DFT results

rev-vdW-DF2//r2SCAN+rVV10 run on amorphous SiO₂ with a methylated surface, used as a model of SiOCH, having 2.8 Si-CH₃ and 1.4 OH per square nanometer, reaction O-H* + Mo(C6H6)2 → O-Mo(C6H6)(C6H6·H)*, 1.45 nm² cell (remark: r2SCAN+rVV10 missed its lab check on barriers; a lower path may exist; a structure isn't fully relaxed; one patch of a glass that a learned potential made; the slab may have a lower form) finished: transition-state energy relative to the separated reactants = 0.78 eV